{"formula": "SiBr₃Cl surface species on tetragonal MoSi₂(110) with Mo and Si in the outermost layer", "xc": "rev-vdW-DF2", "shortest bond from adsorbate Si to surface Si [Å]": 2.52, "minimum adsorbate–surface Br–Mo distance [Å]": 2.67, "Cl-Si bond length of the adsorbed species [Å]": 2.11, "length of the longest Si-Br bond within the adsorbed species [Å]": 2.54}